Calculated properties

When a copper interstitial defect in monoclinic hafnia (P2$_1$/c, monoclinic) (charge state -1) is calculated with r2SCAN (remark: such values missed their lab check, which had only other elements; the frozen core may make Hf's shifts 10 to 20% too large), the initial-state Hf 4f core-level shift ΔE$_B$ with respect to the perfect crystal for the atom at 4.4 Å from the defect centre is -0.47 eV and the initial-state Hf 4f core-level shift ΔE$_B$ with respect to the perfect crystal for the atom at 4.8 Å from the defect centre is -0.47 eV.